Computed values

r2SCAN+rVV10//rev-vdW-DF2 gives the reaction SiI2* → SiI* + I* on Co/Si-terminated CoSi2(110) (remark: the same calculation in rev-vdW-DF2 missed its lab check; an adsorbate has partly split) an activation barrier relative to the adsorbed reactant of 0.16 eV. RPBE//rev-vdW-DF2 predicts that the reaction Ir(MeCp)(cod)* → Ir(cyclo[CCH2CH2CHCHCH2CH2CH])(MeCp)* + H* on Ir(111) precovered with 3.7 N per nm² (1.61 nm² cell, cod: 1,5-cyclooctadiene) (remark: the reactant is unbound in this method, so this means little) has an activation barrier relative to the adsorbed reactant of 1.23 eV. rev-vdW-DF2 gives the reaction MoO2(acac)2* → MoO2(acac)* + acac* on Mo(110) precovered with 4.6 H per nm² (1.75 nm² cell, acac: acetylacetonate) (remark: this method missed its lab check on clean surfaces' barriers; an adsorbed state may be short-lived; the barrier may be too high, as the path starts above the reactants' lowest state; only an estimate, as no saddle converged; further bonds break past the saddle) an activation barrier relative to the adsorbed reactant of 1.05 eV. rev-vdW-DF2 predicts that CHCCCH_ad → 2 CHC_ad on Rh(100) (remark: this method missed its lab check) has an activation barrier relative to the adsorbed reactant of 1.25 eV and an E_a,app (from the gas-phase reactant) of -3.78 eV. r2SCAN+rVV10//rev-vdW-DF2 predicts that the step Al(N,N'-dimethylacetamidinate)(CH3)2* → Al(CH3)2* + N,N'-dimethylacetamidinate* on Al-terminated Ni2Al3(10-11) (Me-amd: N,N'-dimethylacetamidinate) (remark: the same calculation in rev-vdW-DF2 missed its lab check) has an activation barrier relative to the adsorbed reactant of 0.58 eV and an E_a,app (from the gas-phase reactant) of -1.83 eV. r2SCAN+rVV10//rev-vdW-DF2 gives CNH* → NH* + C* on Al-terminated NiAl(100) (remark: the same calculation in rev-vdW-DF2 missed its lab check) an activation barrier relative to the adsorbed reactant of 1.15 eV. optB88-vdW//rev-vdW-DF2 predicts that the reaction Ru(tmm)(CO)3* → Ru(tmm)(CO)2* + CO* on Al-terminated RuAl(100) precovered with 5.0 C2H5 per nm² (1.61 nm² cell, tmm: trimethylenemethane) (remark: the same calculation in rev-vdW-DF2 missed its lab check on clean surfaces' barriers; DFT didn't follow the whole path) has an activation barrier relative to the adsorbed reactant of 2.08 eV and an E_a,app (from the gas-phase reactant) of 1.56 eV. RPBE//rev-vdW-DF2 predicts that the reaction Zr(CH3)(Cp)* → Zr(CH3)* + (Cp)* on Al-terminated D023-ZrAl3(110) has an activation barrier relative to the adsorbed reactant of 2.32 eV.